We ran r2SCAN on HfZr3Pt4Pd8 (I4/mmm) and found that its volume per atom is 16 Å^3/atom. We ran r2SCAN on Y2NiPdAs2 (Pmc21) (remark: doubtful) and found that its volume per atom is 19 Å^3/atom. We ran r2SCAN on Zn2SnGeP4 (Pm) and found that its volume per atom is 21 Å^3/atom. We ran HSE06 on Ir6Rh6Ti3Al (Fmm2) and found that its volume per atom is 14 Å^3/atom.